| formula | space group | case | method | remark | ²⁷Al isotropic hyperfine coupling constant [MHz] | axial part b of the aluminum-27 hyperfine interaction (A∥ = A$_{iso}$ + 2b) [MHz] |
|---|---|---|---|---|---|---|
| wurtzite AlN | P63mc | Ru on Al's site, charge 0, spin 1/2, about C1 symmetry, nucleus: Al with 4 N at 1.86 to 1.89 Å, 3.21 Å from the atom with the most spin | r2SCAN on HSE06 geometries | the isotropic part lacks core polarization | 25.2 | 1.76 |
| theta-aluminum oxide | - | complex of an Al-site vacancy and a H interstitial defect, charge -1, spin 1/2, on the Al site with 4 O at a mean 1.77 Å, about Cs symmetry, nucleus: Al with 6 O at 1.85 to 2.04 Å, 1.89 Å from the atom with the most spin, mean of 2 alike | DD-PBE0 on HSE06 geometries | the isotropic part lacks core polarization | -24.8 | 1.21 |